DFT results

Task: estimate the r2SCAN+rVV10 result for KBSe3 (Cc).
Answer: potassium electric field gradient (V_zz) -0.61 ×10²¹ V/m², EFG asymmetry parameter η at the K site 0.87, magnitude of the K quadrupole coupling constant 0.887 MHz, position of the highest-frequency peak in the potassium NQR spectrum 0.496 MHz, boron electric field gradient (V_zz) -0.31 ×10²¹ V/m² and EFG asymmetry parameter η at the B site 0.51

Task: estimate the DFT-r2SCAN result for ScTi3 (Cmcm).
Answer: formation energy from the elements 0.1 eV per atom

Task: estimate the r2SCAN+rVV10 result for Rb2Mg2InCl7 (I4/mmm).
Answer: magnitude of the Mg quadrupole coupling constant 1.28 MHz, position of the highest-frequency peak in the magnesium NQR spectrum 0.383 MHz, indium electric field gradient (V_zz) 0.25 ×10²¹ V/m², EFG asymmetry parameter η at the In site 0.00, magnitude of the In quadrupole coupling constant 4.64 MHz and position of the highest-frequency peak in the indium NQR spectrum 0.774 MHz

Task: estimate the r2SCAN+rVV10 result for the 121Sb Mössbauer spectrum of CuSb6O8(SO4)2 (P-1).
Answer: average Mössbauer isomer shift (IS) referenced to InSb -5.43 mm/s

Q: What does DFT-r2SCAN give for Sc2Rh5SnGe2 (P4/mbm)?
A: The reflectivity at 450 nm is 45 %, the reflectivity at 550 nm is 50 %, the reflectivity at 633 nm is 53 % and the reflectivity at 650 nm is 53 %.

Q: What does DFT-r2SCAN give for Sc3ZrO (P4/mmm)?
A: The bandwidth of hyperbolic dispersion is 0.00 eV and the mean ε2 over 800–2500 nm (interband only, no Drude term) is 28.

Task: estimate the r2SCAN + SOC result for C14H13N3 (P-1).
Answer: valence-band spin-splitting energy 0.00 meV, valence-band spin-splitting coefficient α 0.00 eV Å, spin splitting Δ_CB 0.00 meV and coefficient α of the linear-in-k spin splitting in the conduction band 0.00 eV Å

Q: What does DFT-r2SCAN give for RbLiNbF6 (P-31c)?
A: The ab-plane effective electron mass is 32 m₀.